formula  method  remark  valence band offset Ev(film) − Ev(substrate) [eV]  conduction band offset Ec(film) − Ec(substrate) [eV]
Fm-3m NaBr(100) on P4/nmm BiOF(001)  r2SCAN+rVV10 with HSE06 band edges  -  0.843  1.98
Zn3Mo2O9(001) grown on CuInSe2(101)  r2SCAN+rVV10 with HSE06 band edges  -  -2.09  1.58
P-62m NaO(10-10) on P2/c InNbO4(110)  r2SCAN+rVV10 with HSE06 band edges  -  2.98  2.08
RbDyS2(0001) grown on Ag2BaSnS4(010)  r2SCAN+rVV10 with HSE06 band edges  4f levels left out  1.01  2.83
SrCuAs(10-12) grown on RbN3(112)  r2SCAN+rVV10 with HSE06 band edges  -  3.93  -1.10
F-43m AlP(100) on P42/nmc ZrO2(001)  r2SCAN+rVV10 with HSE06 band edges  -  3.07  -0.355
rhombohedral Ga2O3(10-11) grown on RuGe(100)  r2SCAN+rVV10 with HSE06 band edges  -  -3.09  0.997
AlSb(110) grown on GaP(110)  r2SCAN+rVV10 with HSE06 band edges  -  0.472  -0.187